PBE+D4 run on MgCd2ZnHg2O6 in Cm (remark: doubtful: it includes the strain energy of another functional's geometry) finished: ΔE_mix vs. Cm MgCd2Zn3O6 and Cm MgCd2Hg3O6 = 7.406 meV per atom